{"formula": "ZrFe2P2", "sg": "I4/mmm", "xc": "DFT (r2SCAN)", "average Bader volume per Zr atom [Å^3]": 12.9, "average Bader volume per Fe atom [Å^3]": 10.4, "average Bader volume per P atom [Å^3]": 14.6}
{"formula": "Y₃Ag₃SnS₈", "sg": "R3̄m, #166", "xc": "DFT (r2SCAN)", "average Bader volume per Ag atom [Å^3]": 19.0, "average Bader volume per Y atom [Å^3]": 14.5, "average Bader volume per Sn atom [Å^3]": 14.6, "average Bader volume per S atom [Å^3]": 27.8}
{"formula": "Hf₂Pt", "sg": "I4/mmm, #139", "xc": "DFT (r2SCAN)", "average Bader volume per Hf atom [Å^3]": 16.2, "average Bader volume per Pt atom [Å^3]": 24.1}
{"formula": "Ba2ZnIn7", "sg": "P-4m2", "xc": "DFT (r2SCAN)", "average Bader volume per Ba atom [Å^3]": 29.8, "average Bader volume per Zn atom [Å^3]": 23.3, "average Bader volume per In atom [Å^3]": 29.7}